Computed values

Q: What does r2SCAN give for HfTiW4N2 [P4mm] (superlattice, 1/1 stacking)?
A: The volume is 13 Å³ per atom.

Q: What does r2SCAN give for TiGeO4 [P21] (4 + 4 superlattice) (remark: doubtful)?
A: The hole mass (harmonic mean over directions) is 3.581 m_e.